Simulation summary

IrCo₂Al₃ (P4/mmm); DFT-PBEsol; lattice constant a 2.894 Å; lattice constant c 8.601 Å
Tl₂CuAsO₄ (P2₁); DFT-r2SCAN; lattice constant a 6.286 Å; lattice constant b 5.245 Å; lattice constant c 8.669 Å; β of the conventional cell 98.11 °
NaBi₃O₄Br₂ (Amm2), sulfur-for-oxygen substitution (S_O), 1 out of 12; DFT-r2SCAN; lattice constant a 5.645 Å; lattice constant b 5.654 Å; lattice constant c 12.83 Å; mean distance from the doped site to its 4 nearest neighbours 2.587 Å; change in volume per atom 4.102 %
Sc₃TlB (R3̄m); DFT-r2SCAN; lattice constant a 6.613 Å; lattice constant c 8.088 Å